pristine Ru(0001), bis(ethylcyclopentadienyl)ruthenium adsorbed on a full inhibitor layer of butylsilane (bound by SiH3(nBu) → SiC4H10* + H2; 6.3 per nm²), less one molecule per cell,, 1.57 nm² periodic slab model by rev-vdW-DF2//r2SCAN+rVV10 (remark: not checked against measurements; the reference layer relaxed to a lower form) -> molecular adsorption energy (negative if bound) -0.59 eV
amorphous HfO2 with 6.7×10¹⁴ OH/cm², HfCl4 adsorbed on a full inhibitor layer of pivalic acid (bound by tBuCOOH + OH* → C5H9O2* + H2O; 3.3 per nm²), less one molecule per cell,, 1.19 nm² periodic slab model by rev-vdW-DF2//r2SCAN+rVV10 (remark: not checked against measurements; includes a rearrangement of the surface; one patch of a glass that a learned potential made) -> molecular adsorption energy (negative if bound) -1.59 eV
pristine W(110), Mo(CO)6 adsorbed on a full inhibitor layer of trimethoxy(phenyl)silane (bound by SiPh(OMe)3 → SiC9H13O3* + ½ H2; 1.3 per nm²), 1.48 nm² periodic slab model by r2SCAN+rVV10 (remark: not checked against measurements) -> molecular adsorption energy (negative if bound) -0.81 eV
pristine Cu(111), tetrakis(dimethylamido)hafnium adsorbed on a full inhibitor layer of butanoic acid (bound by nPrCOOH → C4H7O2* + ½ H2; 6.1 per nm²), 1.48 nm² periodic slab model by optB88-vdW//r2SCAN+rVV10 (remark: not checked against measurements) -> molecular adsorption energy (negative if bound) -0.79 eV
amorphous SiO2 with 4.1 OH per nm², carrying the product of O-H* + WCl5 → O-WCl4* + HCl, H2 adsorbed, 1.45 nm² periodic slab model by rev-vdW-DF2//r2SCAN+rVV10 (remark: not checked against measurements; one patch of a glass that a learned potential made; the precursor's own reaction is doubtful; the slab has a lower form) -> molecular adsorption energy (negative if bound) -0.06 eV
clean TiN(100), trihydrido(trimethylamine)aluminium adsorbed on a full inhibitor layer of butanethiol (bound by BuSH → C4H9S* + ½ H2; 5.6 per nm²), 1.78 nm² periodic slab model by optB88-vdW//r2SCAN+rVV10 (remark: not checked against measurements; the reference layer relaxed to a lower form) -> molecular adsorption energy (negative if bound) -0.39 eV